First-principles data

Calculations on tetragonal Ta₂Ni(110) on orthorhombic SrCaSn(001) with r2SCAN+rVV10 yield a shortest interatomic distance across the interface of 2.77 angstrom and an interface dipole Δ of 1.44 eV.

With r2SCAN+rVV10 with HSE06 band edges, we obtain for a tetragonal AgAlTe₂(101)/hexagonal MnTe(112̄0) junction a hole barrier from AgAlTe₂ into MnTe of -0.644 eV and an electron barrier from MnTe into AgAlTe₂ of 0.253 eV.